DFT results

Ru3Co3Ge2Si4 [Amm2, No. 38]; HSE06; density of states within about 0.4 eV of the Fermi level 0.217 states/eV per atom; spin polarisation near the Fermi level 33.26 %; largest spin moment on one atom 1.393 μB
Hf4ZrC5(110) surface [I4/mmm, No. 139], 4.6-Å-thick slab; PBEsol; density of states within about 0.2 eV of the Fermi level 0.149 states/eV per atom
MoPb3O8 [Immm, No. 71]; SCAN+rVV10 (remark: doubtful: it includes the strain energy of another functional's geometry); formation energy -1.3 eV/atom
WMn2 [P63/mmc], Co substituting for Mn (site 1 of 2), 4.17% Co; PBEsol; density of states within about 0.4 eV of the Fermi level 1.190 states/eV per atom
Mo3Zn [Pm-3n, No. 223], vanadium at the Mo position, substituted fraction x = 1/24; HISS; density of states within about 0.4 eV of the Fermi level 0.511 states/eV per atom
BaTlSb [P63mc], (10-10) surface, 4.2 Å film; HSE06 (remark: doubtful: it includes the strain energy of another functional's geometry); surface energy 0.6 J/m2
Ti6VMoC4 [R3m, No. 160], neutral Vac_Ti defect (site 1 of 2), cell size N_atoms = 24; PBEsol; density of states within about 0.4 eV of the Fermi level 0.658 states/eV per atom
Pb4SnSe2Te3(010) surface [C2/m, No. 12], 8.9-Å-thick slab; r2SCAN; surface energy 0.2 J/m2